Simulation summary

compound & symmetry & case & method & remark & c [Å] & crystal density [g cm⁻³] & average nearest-neighbor distance ⟨d$_{NN}$⟩ [Å] & shortest Pd–neighbor distance in the first coordination shell [Å] & distance from Pd to its farthest first-shell neighbor [Å] & mean lateral strain ε$_{lat}$ [%] \\
\hline
Fe$_{2}$PdRu & P4/mmm, No. 123 & uniaxial strain ε = -1.6% along [100] & PBEsol & doubtful & 5.739 & 10.26 & 2.548 & 2.589 & 3.039 & 0.715 \\